Calculations on chrysoberyl (Al₂BeO₄) (temperature: 300, bands: hse06, carriers: holes, doping: 19) with perturbation theory (r2SCAN) yield an electronic relative permittivity ε_el provided to AMSET of 3.0.